First-principles data

hexagonal HfTiC(10-10) slab [P63/mmc]
functional: DFT (PBEsol)
vacuum work function: 4.1 eV

Pt2Ga3 [P-3m1], (01-11) surface
functional: DFT (r2SCAN)
vacuum work function: 4.5 eV

trigonal GeTe2 (germanium ditelluride) [P-3m1], (11-20)-oriented surface
functional: r2SCAN+rVV10
vacuum work function: 5.1 eV

orthorhombic Zr3Ti2Si3(210) slab [Pnma]
functional: DFT (r2SCAN)
vacuum work function: 3.3 eV